Calculated properties

| Formula | Symmetry | Case | Functional | Remark | Result |
|---|---|---|---|---|---|
| CsCl-type AlDy | - | - | PBEsol | - | 300 K nanowire resistivity for a square cross section 8 nm on a side 45.1 micro-ohm cm |
| tetragonal Al5Mn3 | #123 | - | r²SCAN | - | computed electronic band gap 0.0 eV |
| tetragonal ordered In0.5Al0.5P | #115 | - | r²SCAN | - | r2SCAN-BTE phonon thermal conductivity at 300 K, maximised over all directions 42.01 W/m-K |
| SrYCuTe3 | Cmcm | (130) surface | r²SCAN+rVV10 | - | surface energy 0.5 J m⁻² |
| Er3Co2Ge4 | C2/m | - | r²SCAN | - | bulk modulus 103 GPa |
| monoclinic CoZnSi2O6 | #15 | - | r²SCAN+U | - | computed electronic band gap 3.7 eV |
| orthorhombic HfGeTe4 | #36 | temperature: 300 | Boltzmann equation in the hybrid HSE06+D3 | relaxed again to a volume 8% smaller than its try's | HSE06-BTE ⟨κ_l⟩ at 300 K 3.77 W/m-K; lowest principal lattice thermal conductivity (LTC) at 300 K from an HSE06 phonon BTE calculation 1.69 W/m-K; ratio of κ_L along the most conductive direction to that along the least conductive at 300 K (Boltzmann transport, HSE06) 3.88; mean frequency-normalised phonon linewidth at 300 K from HSE06 Boltzmann transport 0.80 %; coherence fraction κ_C/κ_L at 300 K (HSE06, BTE) 1.00 % |
| hexagonal TlMgY | #194 | - | r²SCAN | - | net magnetic moment μ 0.0 μ_B/atom |
| tetragonal AlInCu2Se4 | #82 | - | r²SCAN+rVV10 | - | CB to CB+1 separation ΔE at the CBM k-point 1.48 eV; smallest separation ΔE_min to the next band for near-edge hole states 0.00 eV; smallest principal effective mass of holes 0.91 m₀; maximum eigenvalue of the hole effective-mass tensor 1.04 m₀; splitting between the spin-up and spin-down valence band maxima 0.00 eV; energy separation to the next band at the valence band maximum 0.02 eV |
| tetragonal Ni4HfP2 (211) | #136 | no spin | r²SCAN | - | surface energy 1.8 J m⁻² |
| orthorhombic ScBa2As2 | #72 | - | PBEsol | - | formation enthalpy -1.1 eV/atom |
| monoclinic WYN3 | #15 | - | r²SCAN | - | bulk modulus 72 GPa |
| Cu3GaTe4 | Pmn21 | - | r²SCAN+rVV10 | - | formation enthalpy -0.2 eV/atom |
| monoclinic Re2Hg5O10 | #14 | - | r²SCAN+rVV10 | - | bulk modulus 43 GPa |
| Na25Bi3O18 | P-3 | - | r²SCAN+rVV10 | - | D_calc 3.49 g/cm³; energy above the convex hull of competing phases 153 meV per atom; cohesive energy (E_coh) 3.23 eV/atom |
| rhombohedral ScHo3O6 | #148 | - | HSE06 | 4f moments left out | net magnetic moment μ 0.0 μ_B/atom |